| Compound | Symmetry | Theory | Mean distance from the Hf site to its 11 nearest neighbours [Å] |
|---|---|---|---|
| Hf4CoNi3Si4 | Pm | r2SCAN | 2.813 |